Calculated properties

We ran MACE-MPA-0 (machine-learned potential) on CoCu2 (No. 225) (remark: without LO-TO splitting) and found that its maximum zone-center phonon frequency (no LO-TO splitting) is 227 cm^-1.
We ran PBE on HfZrN2 (P4/mmm) (remark: without LO-TO splitting) and found that its maximum zone-center phonon frequency (no LO-TO splitting) is 502 cm^-1.
When HfN3Ti2 (No. 164) is calculated with MACE-MPA-0 (machine-learned potential) (remark: without LO-TO splitting), the maximum zone-center phonon frequency (no LO-TO splitting) is 510 cm^-1.
When AlGaNiRu (No. 99) is calculated with PBEsol (remark: without LO-TO splitting), the maximum zone-center phonon frequency (no LO-TO splitting) is 349 cm^-1.
We ran PBEsol on AuCuSn2 (No. 187) (remark: without LO-TO splitting) and found that its maximum zone-center phonon frequency (no LO-TO splitting) is 229 cm^-1.
We ran PET-MAD-S 1.6 (machine-learned potential) on Ca2MgPdZn (No. 44) (remark: without LO-TO splitting) and found that its maximum zone-center phonon frequency (no LO-TO splitting) is 243 cm^-1.
We ran PBE on TaNbP2 (Imm2) (remark: without LO-TO splitting) and found that its maximum zone-center phonon frequency (no LO-TO splitting) is 391 cm^-1.
When MgAl4 (C2/m) is calculated with PET-OMAD-S (machine-learned potential) (remark: without LO-TO splitting), the maximum zone-center phonon frequency (no LO-TO splitting) is 299 cm^-1.